Formula; Space group; Case; Functional; Smallest eigenvalue of the on-site force-constant matrix of Ca [eV/Å²]; Middle eigenvalue of the on-site force-constant matrix of Ca [eV/Å²]; on-site force constant of Ca along the stiffest direction [eV/Å²]
wurtzite ZnO; P63mc; Ca on Zn's site, neutral; HSE06; 10.8; 13.2; 13.2